First-principles data

Compound, Space group, Case, Theory, Density of states within about 0.2 eV of the Fermi level [states/eV per atom]
LaIr2Al2, -, "(100) film, about 8 Å thick (on the ordered crystal's own axes), with Ga for the outermost Al", PBEsol, 0.553
tetragonal BaCu2GaS4(100), I-42m, thickness t = 12.7 Å, r2SCAN, 0.748